DFT results

Within hybrid DFT (HSE06), orthorhombic Zr2RuSi2 [Immm] (+0.5% [001] uniaxial strain) is found to have an average DOS within approximately ±0.2 eV of the Fermi level of 0.426 states/eV per atom, an E_strained − E_unstrained of 0.366 meV atom⁻¹ and a uniaxial stress (+ tensile, − compressive) of 1.478 GPa. L12 VPd3 was studied in DFT-PBEsol (remark: not the ground state), where its average DOS within approximately ±0.2 eV of the Fermi level equals 1.143 states/eV per atom, its Fermi-surface average of v_F equals 2.231 10⁵ m/s, its spin polarization near E_F equals 89.91 % and its max. atomic spin moment m_s equals 1.314 μB.